r2SCAN+rVV10+SOC run on in-plane V_S–V_S divacancy in free-standing monolayer 1T-PtS2 (remark: such values missed their lab check) finished: (−/2−) defect level above the top of the valence band = 2.61 eV, (−/2−) defect level below the bottom of the conduction band = -0.59 eV, vacuum-referenced (-1/-2) charge transition level = -3.99 eV
DD-RSH-CAM run on monoclinic gallium oxide, P_O, Wyckoff position 4i, 3-fold coordinated by Ga, average bond length 1.87 Å (remark: the host's gap may be too wide; this method missed its lab check) finished: (+/−) defect level above the top of the valence band = 4.87 eV, (+/−) defect level below the bottom of the conduction band = 0.87 eV
HSE06 hybrid DFT run on HfZrO4 (HZO) [Cmmm], B_O, 4j site coordinated to 2 Hf and 1 Zr atoms, average bond length 2.10 Å (remark: the host's gap may be too narrow) finished: (3+/3−) defect level above the top of the valence band = 4.18 eV, (3+/3−) defect level below the bottom of the conduction band = 1.14 eV
HSE06 hybrid DFT run on N on Te's site beside a vacancy of Te across the layer in free-standing monolayer 2H-MoTe2 (remark: such values missed their lab check) finished: (+/0) defect level above the top of the valence band = 0.46 eV, (+/0) defect level below the bottom of the conduction band = 1.11 eV, vacuum-referenced (+1/0) charge transition level = -4.76 eV, (0/−) defect level above the top of the valence band = 1.06 eV, (0/−) defect level below the bottom of the conduction band = 0.51 eV, vacuum-referenced (0/-1) charge transition level = -4.16 eV